First-principles data

Task: estimate the HSE03+SOC result for Sc2GeTe4 [P-1].
Answer: calculated lowest direct bandgap 0.948 eV